Computed values

GeSi7 (space group P-4m2), neutral Ge-on-Si antisite (site 1 of 4), 64-atom cell, Ge-rich / optB88-vdW (remark: doubtful: it includes the strain energy of another functional's geometry) / formation energy 0.15 eV
Cu2ZnGaTe4 (space group I-42m, no. 121), neutral vacancy on the Cu sublattice, 32-atom cell, from the pure elements / HSE06 hybrid DFT (remark: doubtful: it includes the strain energy of another functional's geometry) / formation energy 1.42 eV